Simulation summary

Task: estimate the DFT-PBEsol result for ordered AgLiTa₁.₅Nb₀.₅O₆ (space group R3) (+1.6% (0001) biaxial strain).
Answer: strain normal to the (0001) plane -1.207 %